## cluster of 3 Co atoms on the bare monoclinic WO3(001) surface, putative global minimum, unreacted with the surface
DFT (PBEsol) results
remark: the same calculation in r2SCAN+rVV10 missed its lab check; may include a change of the surface itself; an atom lies within the surface
energy gain per atom on clustering of isolated adatoms (positive if clustering is favorable): -0.28 eV
E_detach (one atom to an isolated adatom): -0.71 eV

## gold cluster (n = 2) on a monolayer MoSe2 support, putative global minimum, unreacted with the surface
r2SCAN+rVV10 results
remark: this method missed its lab check
energy gain per atom on clustering of isolated adatoms (positive if clustering is favorable): 0.92 eV
E_detach (one atom to an isolated adatom): 1.84 eV
per-atom energy with the bulk metal as zero: 1.86 eV
per-atom atomisation energy of the adsorbed cluster into gas-phase atoms, leaving the clean slab: 1.96 eV

## Ag(111)-supported Nb4 cluster, putative global minimum, unreacted with the surface
r2SCAN+rVV10 results
remark: this method missed its lab check
energy gain per atom on clustering of isolated adatoms (positive if clustering is favorable): 2.12 eV
E_detach (one atom to an isolated adatom): 3.04 eV
per-atom energy with the bulk metal as zero: 2.08 eV
per-atom atomisation energy of the adsorbed cluster into gas-phase atoms, leaving the clean slab: 4.68 eV
fragmentation energy into adsorbed clusters of 2 and 2 atoms: 2.75 eV

## W_6 cluster on α-cristobalite SiO2(101) (2.4 OSiMe3/nm², 2.4 OH/nm²), putative global minimum, unreacted with the surface
DFT (PBEsol) results
remark: the same calculation in r2SCAN+rVV10 missed its lab check; may include a change of the surface itself; an atom lies within the surface; includes the cost of raising sunken adatoms to the surface; rests on an intact structure that is metastable against reacting with the surface
energy gain per atom on clustering of isolated adatoms (positive if clustering is favorable): 5.20 eV
E_detach (one atom to an isolated adatom): 6.67 eV

## Au6 adsorbed on single-layer 1T-PtSe2, putative global minimum, unreacted with the surface
r2SCAN+rVV10 results
remark: this method missed its lab check
energy gain per atom on clustering of isolated adatoms (positive if clustering is favorable): 1.06 eV
E_detach (one atom to an isolated adatom): 1.65 eV
per-atom energy with the bulk metal as zero: 1.20 eV
per-atom atomisation energy of the adsorbed cluster into gas-phase atoms, leaving the clean slab: 2.62 eV
fragmentation energy into adsorbed clusters of 4 and 2 atoms: 2.07 eV
fragmentation energy into adsorbed clusters of 3 and 3 atoms: 1.94 eV

## 2-atom Au cluster on the bare RuAl(110) surface, putative global minimum, unreacted with the surface
r2SCAN+rVV10 results
remark: this method missed its lab check; the program warned about an electronic state; the slab's magnetism may be an artefact
energy gain per atom on clustering of isolated adatoms (positive if clustering is favorable): 0.05 eV
E_detach (one atom to an isolated adatom): 0.10 eV
per-atom energy with the bulk metal as zero: 0.10 eV
per-atom atomisation energy of the adsorbed cluster into gas-phase atoms, leaving the clean slab: 3.72 eV

## cluster of 5 Fe atoms on the clean W termination of WC(0001), putative global minimum, unreacted with the surface
r2SCAN+rVV10 results
remark: this method missed its lab check
energy gain per atom on clustering of isolated adatoms (positive if clustering is favorable): 0.21 eV
E_detach (one atom to an isolated adatom): 0.28 eV
per-atom energy with the bulk metal as zero: 0.37 eV
per-atom atomisation energy of the adsorbed cluster into gas-phase atoms, leaving the clean slab: 4.52 eV
fragmentation energy into adsorbed clusters of 3 and 2 atoms: 0.47 eV

## Mo(110)-supported Mn6 cluster, putative global minimum, unreacted with the surface
RPBE results
remark: the same calculation in r2SCAN+rVV10 missed its lab check
energy gain per atom on clustering of isolated adatoms (positive if clustering is favorable): 0.30 eV
E_detach (one atom to an isolated adatom): 0.46 eV
per-atom atomisation energy of the adsorbed cluster into gas-phase atoms, leaving the clean slab: 3.15 eV
fragmentation energy into adsorbed clusters of 4 and 2 atoms: 0.63 eV
fragmentation energy into adsorbed clusters of 3 and 3 atoms: 0.71 eV

## a 6-atom Nb cluster on monolayer MoTe2, lowest form found, unreacted with the surface
HSE06+D3(BJ)//r2SCAN+rVV10 results
remark: the same calculation in r2SCAN+rVV10 missed its lab check; rests on an intact structure that is metastable against reacting with the surface
energy gain per atom on clustering of isolated adatoms (positive if clustering is favorable): 1.98 eV
fragmentation energy into adsorbed clusters of 4 and 2 atoms: 3.83 eV

## a 3-atom Re cluster on hydroxylated monoclinic HfO2(-111), with 2.3 terminal OH and 2.3 bridging OH per nm², lowest form found, including any reaction with the surface
DFT (PBEsol) results
remark: the same calculation in r2SCAN+rVV10 missed its lab check; may include a change of the surface itself; it reacts with the surface, and a lower structure may well be missing
energy gain per atom on clustering of isolated adatoms (positive if clustering is favorable): 2.58 eV

## Re2 adsorbed on single-layer 1T-HfS2, putative global minimum, unreacted with the surface
rev-vdW-DF2 results
remark: the same calculation in r2SCAN+rVV10 missed its lab check; rests on an intact structure that is metastable against reacting with the surface; a cluster reacted with the surface in this method; its magnetic state differs between methods; the flat form isn't level
energy gain per atom on clustering of isolated adatoms (positive if clustering is favorable): -0.25 eV
E_detach (one atom to an isolated adatom): -0.49 eV
per-atom energy with the bulk metal as zero: 4.05 eV
per-atom atomisation energy of the adsorbed cluster into gas-phase atoms, leaving the clean slab: 4.04 eV

## In_2 supported on CH3-passivated Si(111), every top-layer Si atom capped by a single CH3, putative global minimum, unreacted with the surface
rev-vdW-DF2 results
remark: the same calculation in r2SCAN+rVV10 missed its lab check
energy gain per atom on clustering of isolated adatoms (positive if clustering is favorable): 0.61 eV
E_detach (one atom to an isolated adatom): 1.23 eV
per-atom atomisation energy of the adsorbed cluster into gas-phase atoms, leaving the clean slab: 0.86 eV

## a 6-atom Mg cluster on bare TaC(100), lowest form found, unreacted with the surface
DFT (PBEsol) results
remark: the same calculation in r2SCAN+rVV10 missed its lab check; a larger cell may hold a lower, longer shape
energy gain per atom on clustering of isolated adatoms (positive if clustering is favorable): 0.67 eV
E_detach (one atom to an isolated adatom): 1.17 eV
per-atom energy with the bulk metal as zero: -0.16 eV
per-atom atomisation energy of the adsorbed cluster into gas-phase atoms, leaving the clean slab: 1.88 eV
fragmentation energy into adsorbed clusters of 4 and 2 atoms: 1.06 eV
fragmentation energy into adsorbed clusters of 3 and 3 atoms: 1.21 eV

## 3-atom Zn cluster on θ-TaN(0001) with a full layer of NH in the sites of the next N, putative global minimum, unreacted with the surface
RPBE results
remark: the same calculation in r2SCAN+rVV10 missed its lab check; a cluster changed between flat and heaped in this method; an idealized termination
energy gain per atom on clustering of isolated adatoms (positive if clustering is favorable): 0.04 eV
per-atom energy with the bulk metal as zero: 0.70 eV
per-atom atomisation energy of the adsorbed cluster into gas-phase atoms, leaving the clean slab: 0.04 eV

## a 6-atom Sb cluster on β-Si3N4(10-10) with 4.5 NH2 and 4.5 NH per nm², lowest form found, unreacted with the surface
HSE06+D3(BJ)//r2SCAN+rVV10 results
remark: the same calculation in r2SCAN+rVV10 missed its lab check
energy gain per atom on clustering of isolated adatoms (positive if clustering is favorable): 1.91 eV
per-atom atomisation energy of the adsorbed cluster into gas-phase atoms, leaving the clean slab: 2.50 eV
fragmentation energy into adsorbed clusters of 4 and 2 atoms: 0.87 eV